{"formula": "orthorhombic Zr5Pt2In4(111)", "sg": "Cmmm", "xc": "r2SCAN", "work function φ [eV]": 4.15}
{"formula": "tetragonal RuPt(102)", "sg": "P4/mmm", "xc": "r2SCAN", "work function φ [eV]": 4.94}
{"formula": "monoclinic CrTi2N3(131)", "sg": "C2/m", "xc": "r2SCAN", "work function φ [eV]": 3.28}
{"formula": "monoclinic Mg2Ta2Mo3Si2N10(001)", "sg": "C2/m", "xc": "r2SCAN", "work function φ [eV]": 3.71}
{"formula": "monoclinic Ti2Cr2ZnSi7(001)", "sg": "C2/c", "xc": "r2SCAN", "work function φ [eV]": 4.23}
{"formula": "SrScZr2N4", "sg": "R-3m", "case": "(0001) surface", "xc": "r2SCAN", "work function φ [eV]": 3.21}
{"formula": "monoclinic Ba8Ga3(010)", "sg": "C2/m", "xc": "r2SCAN+rVV10", "work function φ [eV]": 2.68}
{"formula": "Ti2CrC3", "sg": "P63/mmc", "case": "(10-10) surface", "xc": "r2SCAN", "work function φ [eV]": 4.14}
{"formula": "HoSnGe", "sg": "Cmcm", "case": "(111) surface", "xc": "r2SCAN", "work function φ [eV]": 3.91}
{"formula": "antiperovskite Ca3AuN(110)", "xc": "r2SCAN", "work function φ [eV]": 2.68}
{"formula": "NiAl3", "sg": "C2/m", "case": "(11-3) surface, no spin", "xc": "r2SCAN", "work function φ [eV]": 4.48}
{"formula": "orthorhombic ScMoGe(101)", "sg": "Pnma", "xc": "r2SCAN", "work function φ [eV]": 3.63}
{"formula": "orthorhombic TiTaB3(131)", "sg": "Cmcm", "xc": "PBEsol", "work function φ [eV]": 4.47}
{"formula": "monoclinic ordered PtSn0.25Si0.75(100)", "sg": "P21", "xc": "r2SCAN", "work function φ [eV]": 4.61}
{"formula": "orthorhombic LaEuN3(010)", "sg": "Cmcm", "xc": "r2SCAN", "work function φ [eV]": 3.19}
{"formula": "monoclinic Zr8O3N2(100)", "sg": "C2/m", "xc": "r2SCAN", "work function φ [eV]": 4.04}
{"formula": "tetragonal CoPtH(101)", "sg": "P4/mmm", "xc": "r2SCAN", "work function φ [eV]": 4.86}
{"formula": "Ni3Sn-type UPt3(10-10)", "xc": "PBEsol", "work function φ [eV]": 4.86}
{"formula": "tetragonal NaZr2Nb2Ge2O(001)", "sg": "P4/nmm", "xc": "PBEsol", "work function φ [eV]": 1.74}
{"formula": "monoclinic Rh2SnAs(011)", "sg": "P21/c", "xc": "r2SCAN+rVV10", "work function φ [eV]": 4.85}
{"formula": "FeNi15Cu4", "sg": "P4/n", "case": "(001) surface", "xc": "r2SCAN", "work function φ [eV]": 4.55}
{"formula": "tetragonal ordered Hf0.5Zr0.5Fe2Si(112)", "sg": "P4/mmm", "case": "no spin", "xc": "PBEsol", "work function φ [eV]": 4.25}
{"formula": "orthorhombic WNiB(001)", "sg": "Pnma", "case": "no spin", "xc": "r2SCAN", "work function φ [eV]": 4.96}
{"formula": "BaPtBi", "sg": "P-6m2", "case": "(11-22) surface", "xc": "r2SCAN", "work function φ [eV]": 3.38}
{"formula": "rhombohedral Zr3Sn2C2(0001)", "sg": "R-3m", "xc": "r2SCAN", "work function φ [eV]": 5.16}
{"formula": "tetragonal SrTa4C4(130)", "sg": "I4/m", "xc": "PBEsol", "work function φ [eV]": 3.62}
{"formula": "cubic ordered RhIn0.5Al0.5(110)", "sg": "Fm-3m", "xc": "r2SCAN+rVV10", "work function φ [eV]": 4.84}
{"formula": "rhombohedral CsZrTe2(0001)", "sg": "R-3m", "xc": "r2SCAN+rVV10", "work function φ [eV]": 1.87}
{"formula": "ZrPt8Be4", "sg": "I4/mmm", "case": "(110) surface", "xc": "r2SCAN", "work function φ [eV]": 4.84}
{"formula": "TiCoB3", "sg": "Cmcm", "case": "(131) surface, no spin", "xc": "r2SCAN", "work function φ [eV]": 4.80}
{"formula": "orthorhombic ZrSn2(001)", "sg": "Fddd", "xc": "r2SCAN", "work function φ [eV]": 4.21}
{"formula": "CoIrB4", "sg": "Pmm2", "case": "(110) surface", "xc": "r2SCAN", "work function φ [eV]": 4.86}